NbMnCo3Cu3 (P-4m2) by BLYP (remark: doubtful) => density of states within about 0.2 eV of the Fermi energy 0.465 states/eV per atom, spin polarisation in the vicinity of the Fermi level -33.36 %
InIO₃ (P6₃22, No. 182), in the LiIO₃ lattice by GGA-PBE => density of states within about 0.2 eV of the Fermi energy 0.292 states/eV per atom